DFT results

Formula, Symmetry, Case, Method, IP [eV]
Ge2N2O, Cmc2_1, "(110)-oriented surface, 19.7 Å film", r2SCAN, 6.89